DFT results

[DD-PBE0 on HSE06 geometries] gallium(III) nitride, interstitial Mo atom (Mo_{i}), charge +3, spin 3/2, about Cs symmetry, nucleus: N with 3 Ga at 1.95 to 1.98 Å and 1 Mo at 2.04 Å, 2.04 Å from the atom with the most spin: isotropic part of the nitrogen-14 hyperfine tensor = 0.54 MHz, nitrogen-14 anisotropic hyperfine parameter (A∥ − a)/2 = -1.62 MHz, ¹⁴N quadrupole coupling constant e²qQ/h = -1.19 MHz, local spin population from Voronoi analysis = 0.190 electrons
[r2SCAN on HSE06 geometries] hexagonal boron nitride, H–C defect pair (H_{i}–C_{N}), at the measured lattice, charge -1, spin 1/2, about C3v symmetry, nucleus: N with 3 B at 1.43 to 1.45 Å, 3.02 Å from the atom with the most spin, mean of 6 alike (remark: this charge is never the stable one; in a test radical the isotropic part was over 25% off the all-electron value): isotropic part of the nitrogen-14 hyperfine tensor = -1.01 MHz, nitrogen-14 anisotropic hyperfine parameter (A∥ − a)/2 = 0.10 MHz
[r2SCAN on HSE06 geometries] aluminum nitride, Ge–C defect pair (Ge_{Al}–C_{N}), charge +1, spin 1/2, about Cs symmetry, nucleus: N with 4 Al at 1.89 to 1.91 Å, 3.02 Å from the atom with the most spin, mean of 2 alike (remark: in a test radical the isotropic part was over 25% off the all-electron value): isotropic part of the nitrogen-14 hyperfine tensor = 5.98 MHz, nitrogen-14 anisotropic hyperfine parameter (A∥ − a)/2 = 3.14 MHz